Compound & Symmetry & Case & observed & Functional & Remark & Result \\
\hline
Sr3Al2Sn4 & C2/m & - & - & r²SCAN & - & elastic Debye temperature 237.8 K \\
TiNbCu8 & P4/m & - & - & MACE-MPA-0 (machine-learned potential) & - & lowest optical phonon at the zone centre (negative if imaginary) 116.0 cm⁻¹ \\
molybdenum mononitride & P6_3/mmc & -1.5% (11-20) biaxial strain & - & r²SCAN+SOC & - & density of states within about 0.2 eV of the Fermi level 0.352 states/eV per atom \\
TaPd & Pm-3m & - & - & vdW-DF3-opt1 & without LO-TO splitting & top optical phonon 89 cm⁻¹ \\
MgMnSe2 & P-4m2 & - & - & mTASK & - & net moment 1.25 μB per atom \\
Sn2Ta2SSe7 & P3m1 & - & - & OFR2 & - & computed band gap 0.00 eV \\
V6MnCo & Cmmm & +0.75% (010) biaxial strain & - & r²SCAN & - & density of states within about 0.4 eV of the Fermi level 0.869 states/eV per atom; energy relative to the unstrained cell 1.972 meV/atom; mean in-plane stress, positive in tension 3.280 GPa \\
Rb3K2LiP2 & R-3m & - & - & HSE06 & - & elastic constant C33 37.46 GPa; elastic constant C44 4.28 GPa; Poisson's ratio (Hill average) 0.295; longitudinal speed of sound in a polycrystal 3.208 km/s; transverse speed of sound in a polycrystal 1.728 km/s; elastic Debye temperature 180.1 K \\
Nb2SiC & P6_3/mmc & - & - & RPA@r²SCAN & - & energy of formation -0.61 eV per atom \\
Cd4La3GdPd8 & R-3m & - & - & PET-OMat-S (machine-learned potential) & - & volume 22.0 Å³ per atom \\
Mn2Ni2PdCu & I4/mmm & I4/mmm configuration, 67% heteroatomic pairs & - & PBEsol & - & density of states within about 0.4 eV of the Fermi level 0.636 states/eV per atom; spin polarisation near the Fermi level -0.38 %; largest spin moment on one atom 3.473 μB \\
CaWO3 & P21/c & - & - & HSE06 & - & computed band gap 0.00 eV \\
HgSnZnSe3 & P3m1 & - & - & rMS-RPBEl & - & density of states within about 0.2 eV of the Fermi level 0.228 states/eV per atom \\
zinc silicon phosphide & Pna2_1 & -1.5% uniaxial strain parallel to [100] & unstrained ZnSiP2 (I-42d): smallest direct gap 3.03 eV (80 K, thermoreflection) & r²SCANh & - & computed smallest direct gap 2.094 eV; median energy of the optical transitions 5.444 eV \\
KClF6 & R-3m & (11-20) biaxial strain, ε_∥ = +1.6%, ε_⊥ = 0 & - & SCAN & doubtful & mean electron mass 2.07 electron masses \\
niobium dioxide & I4_1/amd & - & - & PBEsol & - & density of states within about 0.2 eV of the Fermi level 0.248 states/eV per atom \\